{"formula": "Sr2Rh3CuBi4", "sg": "P-4m2", "xc": "r2SCAN+rVV10", "states at the Fermi level per eV per atom of its element (Sr 4d)": 0.42, "states at the Fermi level per eV per atom of its element (Rh 4d)": 0.81, "states at the Fermi level per eV per atom of its element (Cu 3d)": 0.15, "states at the Fermi level per eV per atom of its element (Bi 6s)": 0.069, "states at the Fermi level per eV per atom of its element (Bi 6p)": 0.50}
{"formula": "ScRh4CuGa2", "sg": "P4/mmm", "xc": "r²SCAN", "wavelength (dip in reflectance) [nm]": 630, "reflectance (dip in reflectance) [%]": 49}